Computed values

Ru(0001) (clean surface), surface Ru atom (bonded to 9 Ru, and to S of the adsorbate; 0.1 Å above the adsorbate-free surface's top heavy atom; one of 2 alike) beside intact adsorbed EtSH, coverage = 0.99/nm2 by r2SCAN on r2SCAN+rVV10 geometries (remark: at best metastable, as a reacted form is lower) → Q_Bader of Ru (ground state) 0.01 e, q_Bader(Ru) with the core hole (hole charge included) -0.27 e
RuAl(110) (clean surface), surface Ru atom (bonded to 6 Al and 4 Ru, and to O of the adsorbate; level with the adsorbate-free surface's top heavy atom; one of 4 alike) beside reacted O2 (split into 2 × O (on Al and Ru)), coverage = 1.00/nm2 by r2SCAN on r2SCAN+rVV10 geometries (remark: other products may be lower) → Q_Bader of Ru (ground state) -1.46 e, q_Bader(Ru) with the core hole (hole charge included) -1.35 e